DFT results

Compound & Space group & Case & Theory & Result \\
\hline
hexagonal Al3 Hf3 Ni1 Pt2 & P$\bar{6}$2m & (10$\bar{1}$0) slab, 6.1 Å film & MACE-MPA-0 (machine-learned potential) & specific surface energy 1.89 J/m^2 \\
Co2 Hf2 Ir1 & - & thin (100)-oriented layer, about 10 Å thick (on the ordered crystal's own axes), with Ni for the outermost Co & DFT (r2SCAN) & density of states within about 0.2 eV of the Fermi energy 0.794 states/eV per atom \\
tetragonal Nb1 Rh3 Ti2 & P4/mmm & (110) slab, 8.2 Å film & hybrid DFT (HSE06) & computed bandgap energy 0.00 eV \\
orthorhombic Au1 Cs1 P1 Rb1 & Amm2 & Ge substituting for P (Ge$_{P}$) (6-fold site), 1 in 8 & r2SCAN+D3(BJ) & net magnetic moment of the simulation cell (spin only) 1 μB; highest spin magnetic moment among all atomic sites 0.248 μB \\